First-principles data

wurtzite ZnO [P63mc], Li on Zn's site next to interstitial Li, charge 0, Cs symmetry, local vibrational mode: the 2nd highest of 8, shared by the defect's Li and Li by r²SCAN (remark: its lab check passed, but had no case like this; the structure may be metastable in r2SCAN) => Δω (⁷Li → ⁶Li), harmonic, at both of the defect's Li 31.4 cm-1
a-InGaZnO (In:Ga:Zn = 1:4:1), Ga atom (bonded to 4 O; 3.49 Å from the defect) at an O vacancy holding one H (charge -1; as H on metal; the missing O was bonded to 1 In, 1 Ga and 1 Zn; nearest metals Ga at 1.7 Å, In at 2.0 Å, Zn at 2.2 Å, Ga at 3.2 Å and Ga at 3.7 Å) by r²SCAN (remark: such values missed their lab check; a learned potential made the glass; metals trap two of the electrons, and in HSE06 such forms are almost never as stable as charge +1) => ⁷¹Ga quadrupole coupling constant (C_Q) -14.7 MHz, EFG asymmetry parameter η 0.76
fivefold site of GaF₃(011̄2), reaction Ga(tfac)* + F* + Htfac(g) → Ga(tfac)2* + HF(g) (tfac = trifluoroacetylacetonate) at a top Ga atom (originally bonded to 5 F), in-plane supercell area: 2.01 nm2 by rev-vdW-DF2//r2SCAN+rVV10 (remark: not checked against measurements; a state may be metastable) => ligand uptake energy (negative = exothermic) 0.60 eV
amorphous In-Ga-Zn oxide (In:Ga:Zn = 1:3:6), Zn atom (bonded to 4 O; 3.79 Å from the defect) at an O vacancy (charge +2; the missing O was bonded to 1 In and 3 Zn; nearest metals Zn at 2.2 Å, Zn at 2.2 Å, Zn at 2.3 Å, In at 2.4 Å and Zn at 3.0 Å) by LAK on r2SCAN geometries (remark: such values missed their lab check; a learned potential made the glass; includes a lasting rearrangement of the glass) => ⁶⁷Zn quadrupole coupling constant (C_Q) 25.8 MHz
Al [Fm-3m], I migration by the interstitial mechanism, at rest I takes a site of Al and pushes that atom out by PBEsol + harmonic transition-state theory on rescaled r2SCAN geometries and vibrations (remark: not checked against measurements; the small cell strains the interstitial, raising its energy; the small cell strains the saddle, raising its energy; one saddle of the network is mostly a move of host atoms, with an assumed prefactor; a lower path may have been missed; most of the impurity would be trapped at vacancies, so a measured diffusivity would be lower; reaching this path from the most stable site may cost more) => log₁₀ D (D in m²/s) at 100 °C -19.9, log₁₀ D (D in m²/s) at 400 °C -14.7, log₁₀ D (D in m²/s) at 800 °C -12.3, Arrhenius activation energy E_a of diffusion at 400 °C 0.87 eV, log10 of the diffusion pre-exponential factor D_0 (m²/s) at 400 °C -8.2
GaN (gallium mononitride), complex formed by zinc at the gallium position and arsenic at the nitrogen position, charge 0, spin 1/2, about Cs symmetry, nucleus: Ga with 3 N at 1.92 to 1.94 Å and 1 As at 2.28 Å, 2.28 Å from the atom with the most spin, mean of 2 alike by HSE06 (remark: the isotropic part lacks core polarization) => ⁶⁹Ga isotropic hyperfine coupling -41.0 MHz, anisotropic part (A∥ − a_iso)/2 of the ⁶⁹Ga hyperfine interaction 4.00 MHz
amorphous In-Ga-Zn oxide (In:Ga:Zn = 1:2:1), O atom (bonded to 1 In, 2 Ga and 1 Zn; 3.65 Å from the defect) at interstitial H (charge +1; as a hydroxyl; nearest metals Ga at 2.5 Å, Ga at 2.5 Å, Zn at 2.9 Å, In at 3.0 Å and In at 3.9 Å) by LAK on r2SCAN geometries (remark: such values missed their lab check; a learned potential made the glass) => ¹⁷O QCC (C_Q) -2.83 MHz
indium gallium oxide (amorphous, 1 In per 5 Ga), O atom (bonded to 3 Ga; 4.00 Å from the defect) at an O vacancy (charge 0; the missing O was bonded to 2 In and 2 Ga; nearest metals Ga at 1.0 Å, Ga at 2.2 Å, In at 2.2 Å, In at 2.8 Å and Ga at 3.2 Å) by LAK on r2SCAN geometries (remark: such values missed their lab check; a learned potential made the glass) => ¹⁷O QCC (C_Q) 6.09 MHz
4H-SiC [P63mc], Cd on Si's site, 4H polytype, charge +1, spin 3/2, on the hexagonal site of Si, about C3v symmetry, nucleus: Cd with 4 C at 2.17 to 2.18 Å, part of the defect, 2.17 Å from the atom with the most spin by DD-PBE0 on HSE06 geometries => ∫(ρ↑ − ρ↓) dV over the atom's Voronoi cell 0.226 electrons
Cu [Fm-3m], adsorbed atomic I on the (100) surface, unreconstructed, with the step along [011], on the vicinal (9 -1 1) surface with terraces 11.4 Å wide, one I per 7.6 Å of step, with I at the step, bonded to 2 Cu of the terrace, 1 Cu of the step's edge and 2 Cu of the step's foot by RPBE on rescaled PBEsol geometries (remark: not checked against measurements) => ΔE vs. lowest-energy terrace site 0.19 eV
Al(N(CH3)2)2(Me-amd) adsorbed on Al/Cu-terminated η2-CuAl(001) (axes b < c < a), Me-amd: N,N'-dimethylacetamidinate by detailed balance with unit sticking on rev-vdW-DF2 (remark: this method missed its lab check on binding energies) => log10(k_des/s⁻¹) at 200 °C -8.4, log10(k_des/s⁻¹) at 300 °C -3.0, log10(k_des/s⁻¹) at 400 °C 0.8
TiSi₂ (titanium disilicide) [No. 180], C40 structure, uniaxial tension along [101̄0], all other stress components relaxed by r²SCAN => lateral strain ε_lat normal to the plane containing the load axis and [1̄21̄0] at 15% longitudinal tensile strain -2.2 %
monoclinic hafnium(IV) oxide [No. 14], complex formed by tin at the hafnium position and silicon at the hafnium position, charge +1, spin 1/2, about C1 symmetry, nucleus: Sn with 6 O at 1.99 to 2.11 Å, part of the defect, 4.86 Å from the atom with the most spin by DD-PBE0 on HSE06 geometries (remark: the isotropic part lacks core polarization) => isotropic ¹¹⁹Sn hyperfine coupling constant A_iso 2.82 MHz, axial component b of the tin-119 hyperfine tensor (A∥ = A_iso + 2b) -0.25 MHz
gas-phase abstraction Nb((CH3)3CN)(N(CH3)2)3 + CH3 → Nb(CH3C(CH2)(CH3)N)(N(CH3)2)3 + CH4 by ωB97M-V//ωB97X-D3(BJ) (remark: this method missed its lab check on activation energies) => activation enthalpy at 298 K relative to the separated reactants on the doublet surface 53.3 kJ/mol
Si (elemental silicon) [No. 227], cleavage through a sheet of P on Si sites in the (111) plane, P areal density 3.9 nm⁻², i.e. 1 per 2 in-plane primitive cells, uncharged cell, interlayer spacing 2.36 Å at the cut by r²SCAN => traction at a rigid opening displacement of 0.25 Å 15.7 GPa, traction at a rigid opening displacement of 0.39 Å 17.4 GPa, traction at a rigid opening displacement of 0.45 Å 17.3 GPa, traction at a rigid opening displacement of 0.65 Å 14.7 GPa, traction at a rigid opening displacement of 0.9 Å 11.9 GPa, traction at a rigid opening displacement of 1.4 Å 8.24 GPa
Rh(CH₂CHCH₂)(CO)₂* on Al/Rh-terminated RhAl(110) with Rh* preadsorbed at 15.8 nm⁻², periodic surface cell of 1.01 square nanometres by RPBE//rev-vdW-DF2 (remark: the same calculation in rev-vdW-DF2 missed its lab check on clean surfaces; it may split as it lands) => ΔE_ads (negative for stable adsorption) -1.95 eV, change in adsorbate binding energy from the clean surface (positive = weakened, negative = strengthened) -0.48 eV